First-principles data

## Cs2PdTe2 (Pbam)
r2SCAN meta-GGA results
conduction-band effective mass: 0.65 mₑ

## rhombohedral Zr2V3Ir (R-3m, no. 166)
PET-MAD-S 1.6 (machine-learned potential) results
polycrystalline shear modulus in the Voigt-Reuss-Hill approximation: 55.19 GPa
Young's modulus E in the Hill approximation: 145.8 GPa
elastic stiffness constant C11: 189.8 GPa
elastic stiffness constant C12: 102.4 GPa
elastic stiffness constant C13: 100.9 GPa
elastic stiffness constant C33: 242.6 GPa

## orthorhombic TiTaB3 (Cmcm, no. 63), neutral vacancy on the tantalum sublattice (VTa), 50-atom cell, from the pure elements
DFT (PBEsol) results
defect formation energy: 5.0 eV

## CaGa2Al (Pnma), (001) surface, 11.2 Å film
SevenNet-0 (machine-learned potential) results
surface energy γ: 0.6 J/m²

## tetragonal Ti2RuNiSb2(1 1 0) surface (I-42d, no. 122), 8.5 Å film
HISS results
conduction band minimum below the vacuum level: 3.8 eV

## tetragonal RuPt (P4/nmm, no. 129), neutral ruthenium-on-platinum antisite defect (RuPt), 36-atom cell, Ru-rich
BEEF-vdW results
remark: doubtful: it includes the strain energy of another functional's geometry
defect formation energy: 0.2 eV

## monoclinic CoVS3 (P21/m, no. 11)
DFT (PBEsol) results
softest optical mode frequency at q = 0 (negative if unstable): 132.8 1/cm

## TaW2Mo4 (I4mm), neutral Ta-on-W antisite (8-fold site), 35-atom cell
r2SCAN meta-GGA results
electronic DOS in a window of about ±0.4 eV centered on the Fermi energy: 0.424 states/eV per atom

## monoclinic Hf2TaSe3Te3 (Cm, no. 8), neutral tantalum-on-hafnium antisite defect (TaHf) (next to 2 Se and 4 Te), 27-atom cell
HSEsol results
electronic DOS in a window of about ±0.4 eV centered on the Fermi energy: 0.288 states/eV per atom

## hexagonal Ta2Fe3Co (P63/mmc, no. 194)
DFT (PBEsol) results
electronic DOS in a window of about ±0.4 eV centered on the Fermi energy: 1.246 states/eV per atom
spin polarization near the Fermi level: 5.64 %
polycrystalline shear modulus in the Voigt-Reuss-Hill approximation: 116.1 GPa
Young's modulus E in the Hill approximation: 302.0 GPa
elastic stiffness constant C11: 445.4 GPa
elastic stiffness constant C12: 184.8 GPa

## Ti3Co5B2 (P4/mbm), neutral C interstitial, 40-atom cell
DFT-LDA results
electronic DOS in a window of about ±0.4 eV centered on the Fermi energy: 0.642 states/eV per atom

## Mg2BiN (R-3m), (11-20) surface, 8.2 Å film
r2SCAN meta-GGA results
surface energy γ: 1.2 J/m²

## monoclinic SrZn2F6(0 1 0) surface (C2/m, no. 12), 6.0 Å film
DFT-LDA results
surface energy γ: 0.7 J/m²

## tetragonal Zr5Fe4Rh(1 1 0) surface (P4/mmm, no. 123), 8.9 Å film
r2SCAN meta-GGA results
mean nearest-neighbour distance: 2.695 Å
film thickness (nucleus to nucleus): 6.999 Å
shortest interatomic distance: 2.638 Å

## tetragonal TiVN (P4/nmm, no. 129)
BLYP results
electronic DOS in a window of about ±0.4 eV centered on the Fermi energy: 0.514 states/eV per atom

## monoclinic Ta6Nb5(0 0 1) surface (C2/m, no. 12), 6.2 Å film
r2SCAN meta-GGA results
electronic DOS in a window of about ±0.2 eV centered on the Fermi energy: 1.051 states/eV per atom